Task: estimate the r²SCAN+rVV10 result for the reaction SiH3Cl(g) → SiH3* + Cl* (dissociative adsorption; SiH3 goes to the Si rest atom and Cl to the Si adatom) at an adatom and the nearest rest atom (bare Si and bare Si) on clean Si(111)-2×2 with adatoms (1.54 nm² cell).
Answer: change in the cell's outward dipole (at the transition state, from the surface before the step) -0.11 e Å, Hirshfeld charge of the reacting Cl atom (at the transition state) -0.13 e and change in the cell's outward dipole (with the products adsorbed, from the surface before the step) -0.06 e Å

Q: What does r²SCAN+rVV10 give for the etch step (*O)2Si(OH)2 + HF(g) → (*O)SiF(OH)2 + *OH (HF breaking the Si-O back bond; once the site has reacted with 1 H2O) on (101) surface of α-cristobalite SiO$_{2}$ with a single-silanol density of 4.9 nm⁻² (1.63 nm² cell)?
A: The change in the cell's outward dipole (with the products adsorbed, from the surface before the step) is 0.50 e Å.